First-principles data

ωB97X-D3(BJ) run on gaseous Sb(SiH3)2⁺, singlet, cation of: bis(silyl)antimony finished: antimony–silicon distance (centre to ligand) = 2.556 Å, angle subtended at Sb by two Si atoms = 88 degrees
PBE0-D3(BJ) run on gaseous Sb(SiMe3)3 finished: Sb-Si bond distance, center to ligand = 2.568 Å, intrinsic atomic orbital partial charge on the central antimony = -0.20 e, net Bader charge on the Sb center = -0.45 e